DFT results

r2SCAN+D3(BJ) run on tetragonal CaCdSi [P4/nmm, No. 129], on the lattice of CaMgSi finished: near-Fermi-level density of states (DOS, window half-width ≈ 0.2 eV) = 0.178 states/eV per atom
PBEsol run on tetragonal AgPbTeF [P4/nmm, No. 129] finished: formation enthalpy = -0.96 eV atom⁻¹